DFT results

MACE-MPA-0 (machine-learned potential) run on LuN2Ta (P63/mmc, hexagonal) finished: isotropic shear modulus μ (Hill approximation) = 199.1 GPa, aggregate Young's modulus Y (VRH) = 494.7 GPa, elastic tensor component C11 = 585.7 GPa, elastic tensor component C12 = 213.4 GPa, elastic tensor component C13 = 165.1 GPa, elastic tensor component C33 = 622.6 GPa
MS1 run on AlSr (Cmcm, orthorhombic) (remark: doubtful: it relaxed to a cell whose proportions differ from the given one's by over 8%) finished: V/N = 33.5 Å^3/atom
rev-vdW-DF2 run on Ta10SiGe (C2/m) (remark: doubtful: it includes the strain energy of another functional's geometry) finished: formation enthalpy = -0.08 eV atom⁻¹
Tersoff (force field) run on SiGe7 (P-4m2) (remark: without LO-TO splitting) finished: highest Γ-point phonon frequency = 433 1/cm
DFT (LDA) run on Hg2SeTe2Zn (I-4m2, tetragonal) finished: V/N = 29.7 Å^3/atom
HISS+SOC run on LuScZnIn (I4/mmm), +1.5% biaxial strain in the (110) plane finished: theoretical electronic band gap = 0.00 eV
DFT-r2SCAN run on Ga5AlP6 (P3m1) finished: formation enthalpy = -0.56 eV atom⁻¹
vdW-DF2 run on B4N3P (Cm, monoclinic) finished: electron band mass = 0.42 mₑ
PET-OMAD-S (machine-learned potential) run on AlSeTe3TlZn (P1, triclinic) finished: V/N = 30.0 Å^3/atom
GW (G₀W₀@r2SCAN) run on CSi (P42/mnm, tetragonal), -3% uniaxial strain along [100], other dimensions held finished: theoretical electronic band gap = 3.10 eV [observed: unstrained CSi (phase not stated): band gap = 3.0 eV (indirect)]
Stillinger-Weber (force field) run on ordered Zn0.25Cd0.75S0.25Se0.5Te0.25 (Amm2, orthorhombic) finished: bulk modulus = 58 GPa
DFT-r2SCAN run on beta-Cr2O7P2 (remark: not the ground state; without LO-TO splitting) finished: highest Γ-point phonon frequency = 1136 1/cm